Computed values

| crystal | symmetry | case | theory | remark | A(⁹¹Zr) principal value (smallest in magnitude) [MHz] | ⁹¹Zr principal hyperfine coupling constant of intermediate magnitude [MHz] | A(⁹¹Zr) principal value (largest in magnitude) [MHz] |
|---|---|---|---|---|---|---|---|
| ordered Hf₀.₅Zr₀.₅O₂ | Pc | oxygen-site nitrogen complexed with hafnium-site strontium, polar orthorhombic phase, Hf and Zr in alternate (001) planes, charge 0, spin 1/2, on the O site with 2 Hf and 1 Zr at a mean 2.11 Å, about C1 symmetry, nucleus: Zr with 6 O at 1.99 to 2.26 Å and 1 N at 2.19 Å, 2.19 Å from the atom with the most spin | HSE06 | the isotropic part is numerically unsure by about 3 MHz; the isotropic part lacks core polarization | 7.80 | 8.33 | 9.75 |
| monoclinic ZrO2 | P21/c | Nb on Zr's site next to a vacancy of O, charge -2, spin 1/2, on the O site with 4 Zr at a mean 2.21 Å, about C1 symmetry, nucleus: Zr with 6 O at 2.11 to 2.24 Å, 3.12 Å from the atom with the most spin | HSE06 | hardly checked against measurements for such a metal; the isotropic part is numerically unsure by about 3 MHz; the isotropic part lacks core polarization | -5.39 | -15.1 | -18.0 |